Calculated properties

Compound; Symmetry; Case; Functional; Remark; ΔE_sub [eV]
trigonal intermetallic Nb4Mo5; P-3m1; substitutional tantalum on the niobium site (Ta(Nb)) (next to 8 Mo and 6 Nb), 1/16 substitution; HSE06; -; -0.19
tetragonal Al6As5Sb; P-4m2; substitutional germanium on the arsenic site (Ge(As)) (site 3 of 3), 1/20 substitution; HSE06; doubtful: it includes the strain energy of another functional's geometry; 2.35
monoclinic gold tin antimonide Au3Sn2Sb2; C2/m; substitutional palladium on the gold site (Pd(Au)) (7-fold site), 1/12 substitution; PET-OMAD-S (machine-learned potential); -; -0.65
trigonal Pd2SbTe3; P-3; substitutional bismuth on the antimony site (Bi(Sb)), 1/6 substitution; BLYP; doubtful: it includes the strain energy of another functional's geometry; -0.07